First-principles data

r2SCAN gives PdInSn in Fmmm a volume of 20.6 Å³ per atom.
r2SCAN+rVV10 gives I4/mmm MoSi2(101) on R-3c Al2O3(0001) a shortest distance across of 1.82 Å and an interface dipole of 1.35 eV.
r2SCAN+rVV10 gives the Ni(001)/Al-terminated LiAlO2(101) interface a spacing of 1.49 Å.
r2SCAN+rVV10 predicts that Fm-3m NbC(100) on F-43m AlSb(100) (remark: this method failed a lab check: work of separation) has a work of separation of 1.33 J/m².
r2SCAN+rVV10 with HSE06 band edges predicts that the YF3(101)/GdNbO4(010) heterojunction (remark: 4f levels left out) has a valence offset (film less substrate) of -2.68 eV and a conduction offset (film less substrate) of 2.44 eV.
r2SCAN+U predicts that K2Fe2SiO6 in P43, #78 has a strain at the best match to sapphire(0001) that keeps its symmetry of 1.1 %, a smallest cell that fits sapphire(0001) within 2% of 30 Å², a strain at the best simple match to Si(001) that keeps its symmetry of 1.1 % and a strain at the best simple match to sapphire(0001) of 1.1 %.
r2SCAN+rVV10 gives Li2S(110) on SrBi2Ta2O9(100) a shortest distance across of 1.81 Å.
r2SCAN+rVV10 with HSE06 band edges gives a film of WC(10-10) on BAs(110) (remark: this method failed a lab check: a barrier's change between two metals on one substrate) an electron barrier of 0.690 eV and a hole barrier of 1.06 eV.
r2SCAN predicts that lithium thiogallate in I-42d, #122 has a net moment of 0.00 μB per atom.
r2SCAN+rVV10 with HSE06 band edges predicts that the SrS(100)/LaSeF(10-10) heterojunction has a valence offset (film less substrate) of 0.0245 eV and a conduction offset (film less substrate) of 0.993 eV.
r2SCAN+rVV10 gives AgInS2(101) on GaSb(110) a work of separation of 0.692 J/m², a shortest distance across of 2.37 Å and an interface dipole of 0.690 eV.
r2SCAN+rVV10 with HSE06 band edges predicts that a film of Ta3Al2C(100) on KI(100) (remark: this method failed a lab check: a barrier's change between two metals on one substrate) has an electron barrier of 1.48 eV and a hole barrier of 3.23 eV.
r2SCAN predicts that Fe5Co4Al in P4/mmm, #123 has a largest atomic moment of 3.10 μB, a magnetisation of 0.00 T, a size of the spin polarisation at Fermi level of 0.00 % and a lead of parallel spins over the best other order of -11 meV per magnetic atom.
r2SCAN+rVV10 with HSE06 band edges predicts that the SrO(100)/cubic HfO2(110) heterojunction, coincidence cell 2 has a valence offset (film less substrate) of 0.0151 eV and a conduction offset (film less substrate) of -0.642 eV.
HSE06 gives BeB12N2 in R-3m a theoretical least direct gap of 3.84 eV.
r2SCAN+rVV10 predicts that P63mc BeO(11-20) on F-43m ZnTe(110) has a work of separation of 0.191 J/m², a shortest distance across of 3.17 Å and an interface dipole of -0.0867 eV.
r2SCAN+rVV10 gives Mo(110) on TiO2(101) (rutile structure) (remark: this method failed a lab check: a work of adhesion's change between two substrates) a work of separation of 2.50 J/m², a work of adhesion (at most twice the metal's surface energy) of 2.50 J/m² and a contact angle of 105 degrees.
HSE06 gives 2H-zinc sulfide a theoretical least direct gap of 3.44 eV. Experimentally, it has a band gap of 3.91 eV (2H, 2 K, gap at Gamma).
r2SCAN+rVV10 gives InAlTeO6 in P321, #150 a volume of 10.9 Å³ per atom.
r2SCAN+rVV10 with HSE06 band edges predicts that Fm-3m RbF(100) on P-3m1 CaCd2Sb2(0001) has a valence offset (film less substrate) of -5.07 eV and a conduction offset (film less substrate) of 2.09 eV.
r2SCAN+rVV10 gives P42/nmc HfO2(001) on Pnma SrHfO3(101) a work of separation of 1.75 J/m², a shortest distance across of 1.96 Å and an interface dipole of 0.888 eV.
HSE06 + SOC gives an InAs1−xPx (x = 0.0625)/InxAl1−xAs (x = 0.5) heterostructure on InP(001) an electron barrier from the first layer into the second of 0.660 eV, a hole barrier from the first layer into the second of 0.381 eV, a theoretical first layer's gap of 0.388 eV and a theoretical second layer's gap of 1.43 eV.
r2SCAN+rVV10 with HSE06 band edges predicts that the BaF2(110)/HfGeO4(112) heterojunction has a valence offset (film less substrate) of -1.58 eV and a conduction offset (film less substrate) of 1.01 eV.
r2SCAN+rVV10 with HSE06 band edges gives the CaF2(110)/YScO3(100) heterojunction a valence offset (film less substrate) of -3.09 eV and a conduction offset (film less substrate) of 0.0953 eV.